Sc-Ag-Zn compound ScAg₈Zn₂ (C2/m), (110) slab, 4.0 Å film; LDA; work function Φ: 4.47 eV
Mg-Au-In compound MgAuIn, thin film exposing the (110) face, about 9 Å thick, with Hg for the outermost Au; vdW-DF3-opt1; density of states within about 0.2 eV of the Fermi energy: 0.461 states/eV per atom